Computed values

HISS + transition-state theory with r2SCAN prefactors gives hydrogen interstitial (H_i) in a-InGaZnO$_4$ quenched at a rate of 270 K/ps (sample #2, 168 atoms) (remark: a learned potential made the glass; the activation energy is too high, to judge by measurements) a diffusion activation energy of the defect (charge state +1, 100–400 °C) of 1.29 eV and a log10 of the Arrhenius prefactor of the diffusivity in cm²/s for charge +1 between 100 and 400 °C of -2.1.